| Crystal | System | Functional | r(Ge–H) (newly formed bond, product) [Å] |
|---|---|---|---|
| Ge(111), with one H on each top Ge atom | etch step (*Ge)GeH3 + HCl(g) → *GeH + GeH3Cl(g) (HCl breaking the last Ge-Ge back bond), 1.25 nm² cell | r2SCAN+rVV10 | 1.54 |